formula & case & method & remark & result \\
\hline
an O vacancy near the interface of nitrided SiO2 on the polar faces of 4H-SiC & 2.3 Å into the amorphous SiO2 from interface 1, the Si face, (0001), of 4H-SiC against nitrided SiO2, total charge 0, reaction: among the atoms of Si-Si + HF, a step that breaks Si-Si and F-H and forms Si-H, Si-H and Si-F & r2SCAN+rVV10 & one path at one site in one model; not checked against measurements & relative energy of the initial state (zero: separated neutral site and HF gas molecule) -0.15 eV; EFS relative to neutral site + HF(g) 0.03 eV \\
regular Si-Si bond near the SiO2/relaxed Si0.25Ge0.75(001) interface & 0.7 Å into the Si0.25Ge0.75 from interface 2, total charge 0, reaction: Si-Si + HF → Si-F + H-Si & r2SCAN & one path at one site in one model; an end point may not be fully relaxed; not checked against measurements & relative energy of the initial state (zero: separated neutral site and HF gas molecule) -0.15 eV; energy of the transition state with respect to the neutral site plus free HF 1.50 eV; EFS relative to neutral site + HF(g) -0.26 eV \\
a regular Al-O bond near the interface of Al2O3 on 4H-SiC(0001) & 1.3 Å into the amorphous Al2O3 from interface 1, the Si face, (0001), of 4H-SiC against Al2O3, total charge 0, reaction: among the atoms of Al-O + HF, a step that breaks O-H and forms O-H & HSE06 & one path at one site in one model; not checked against measurements & relative energy of the initial state (zero: separated neutral site and HF gas molecule) -0.66 eV; EFS relative to neutral site + HF(g) -0.27 eV \\
a regular Al-O bond near the interface of amorphous Al2O3 on amorphous SiO2 & 0.6 Å into the amorphous Al2O3 from interface 1, total charge 0, reaction: among the atoms of Al-O + HF, a step that breaks Al-O, Al-O, Al-F and O-H and forms Al-F, Al-F, O-H and O-H & HISS & one path at one site in one model; not checked against measurements & relative energy of the initial state (zero: separated neutral site and HF gas molecule) -1.10 eV; EFS relative to neutral site + HF(g) -0.75 eV \\